First-principles data

r2SCAN+rVV10 predicts that BaMgTe2 in I-42d has a D_calc of 4.73 g/cm3 and an atomisation energy per atom of 3.72 eV atom⁻¹.
r²SCAN predicts that BeSc4SiS3 in P3m1 has a D_calc of 3.44 g/cm3, an energy above the convex hull of competing phases of -13 meV per atom, an atomisation energy per atom of 5.35 eV atom⁻¹ and an electronic density of states at the Fermi level N(EF) of 0.43 per eV per atom.
r²SCAN predicts that NiPt3H2 in P-3m1 has a D_calc of 16.98 g/cm3, an atomisation energy per atom of 4.40 eV atom⁻¹ and an electronic density of states at the Fermi level N(EF) of 0.655 per eV per atom.
r²SCAN gives the sodium palladium oxide Na4Pd2O in I4/mmm a D_calc of 4.70 g/cm3, an energy above the convex hull of competing phases of 110 meV per atom, an atomisation energy per atom of 2.74 eV atom⁻¹ and an electronic density of states at the Fermi level N(EF) of 0.19 per eV per atom.